Task: estimate the r2SCAN+D3(BJ)-ATM result for a substitutional Cs impurity at the K site (site 2 of 2) in Cl6K2NaSb (R3, #146) (1 in 8).
Answer: calculated largest eigenvalue gap in the neighborhood of the Fermi level 3.629 eV and calculated energy gap between occupied and unoccupied states 3.629 eV

Task: estimate the DFT (r2SCAN) result for LaMnOTe2 (C2/m, #12) (remark: not the ground state).
Answer: a 12.30 angstrom, b-axis lattice constant 4.129 angstrom and c-axis lattice parameter 9.195 angstrom

Q: What does hybrid DFT (HSE06) give for neutral Ta on the Co site (next to 2 Co, 2 Ir, 6 Ru and 2 Ta) in Ta-Ru-Ir-Co compound TaRu3IrCo3 (P-4m2, #115) (32-atom cell, from the pure elements) (remark: doubtful: it includes the strain energy of another functional's geometry)?
A: The defect formation energy is -1.85 eV.

Q: What does DFT (r2SCAN) give for V4Co5Pd (Cm) (remark: doubtful: it includes the strain energy of another functional's geometry)?
A: The formation energy per atom is -0.01 eV atom⁻¹.

Q: What does hybrid DFT (HSE06) give for Nb4InGaB2 (niobium indium gallium boride) (P-6m2, #187)?
A: The near-Fermi-level density of states (DOS, window half-width ≈ 0.4 eV) is 0.251 states/eV per atom.

Q: What does DFT (r2SCAN) give for a substitutional Hg impurity at the Zn site in La-Pt-Zn compound La4Pt3Zn (Pmm2, #25) (1 in 4)?
A: The a is 4.014 angstrom, the b-axis lattice constant is 4.631 angstrom, the c-axis lattice parameter is 11.20 angstrom, the avg. dopant–NN distance (9 neighbors) is 3.174 angstrom and the atomic volume change ΔΩ/Ω0 is 0.666 %.

Task: estimate the hybrid DFT (HSE06) result for the (110) surface of GdHg (Pm-3m) (13.1 Å film).
Answer: magnetization M 3.95 μ_B/atom

Task: estimate the DFT (LDA) result for a (010) film of La2OS2 (about 8 Å thick (on the ordered crystal's own axes)).
Answer: CBM depth below vacuum 2.91 eV

Q: What does AM05 give for NaRhS2 (sodium rhodium sulfide) (P-3m1, #164)?
A: The modulus of rigidity (Hill average) is 37.61 GPa, the aggregate Young's modulus Y (VRH) is 96.39 GPa, the elastic modulus C11 is 151.1 GPa, the elastic modulus C12 is 55.09 GPa, the elastic modulus C13 is 41.88 GPa and the elastic modulus C33 is 99.33 GPa.

Q: What does DFT (r2SCAN) give for Ir substituting for Ti in α-Ti (P63/mmc) (1 in 36)?
A: The a is 2.923 angstrom, the c-axis lattice parameter is 4.633 angstrom, the avg. dopant–NN distance (12 neighbors) is 2.860 angstrom and the atomic volume change ΔΩ/Ω0 is -1.008 %.

Task: estimate the DFT (PBEsol) result for a neutral Ga-on-P antisite (site 3 of 3) in Ga2Al2NP3 (P1) (32-atom cell, from the pure elements).
Answer: defect formation energy 2.73 eV

Q: What does r2SCAN+SOC give for the Ta-Nb-Mo compound TaNb3Mo (P-1, #2)?
A: The near-Fermi-level density of states (DOS, window half-width ≈ 0.2 eV) is 1.108 states/eV per atom.